Computed values

At the LAK on r²SCAN geometries level, a Ga atom (bonded to 4 O; 3.91 Å from the defect) at an O vacancy (charge 0; the missing O was bonded to 2 In, 1 Ga and 1 Zn; nearest metals Ga at 1.5 Å, Zn at 1.8 Å, In at 2.0 Å, In at 2.5 Å and Zn at 3.3 Å) in melt-quenched amorphous InGaZnO4 (quench rate 3 K/ps) (remark: such values missed their lab check; a learned potential made the glass) shows a C_Q(⁷¹Ga) of -21.1 MHz.